First-principles data

trigonal YScWO6 (space group P-31c, No. 163) / r²SCAN / K0: 157 GPa
triclinic C22H23ClN2O3 (space group P1, No. 1) / r2SCAN+rVV10 / K0: 12 GPa
cubic rhenium trioxide (space group Pm-3m, No. 221) / r²SCAN / K0: 267 GPa; vs experiment: bulk modulus 200 GPa (isothermal, linear PV fit)
rhombohedral CaCrTi(PO4)3 (space group R3c, No. 161) / r2SCAN+U / K0: 140 GPa
ZnInGeAs3 (space group Cm) / r2SCAN+rVV10 / K0: 67 GPa
tetragonal MgInCrO4 (space group P4122, No. 91) / r2SCAN+U / K0: 177 GPa
half-Heusler MgCuSn / r²SCAN / K0: 74 GPa
orthorhombic strontium metaniobate (space group Pbam, No. 55) / r²SCAN / K0: 127 GPa
orthorhombic Ca3Au2Si3 (space group Cmcm, No. 63) / r²SCAN / K0: 49 GPa
V2NiPd (space group P4/mmm) / r²SCAN / K0: 185 GPa
triclinic Sr6MnIn(BO3)6 (space group P-1, No. 2) / r2SCAN+U / K0: 94 GPa
monoclinic Y3InO (space group C2/c, No. 15) / r²SCAN / K0: 66 GPa
Ni2PtF8 (space group C2/m) / r2SCAN+U / K0: 85 GPa
Sr2HfTaO6 (space group Fm-3m) / r²SCAN / K0: 186 GPa
tetragonal Pd4PtCu4 (space group I4/mmm, No. 139) / r²SCAN / K0: 182 GPa
MgAgAu4 (space group C2/m) / r²SCAN / K0: 125 GPa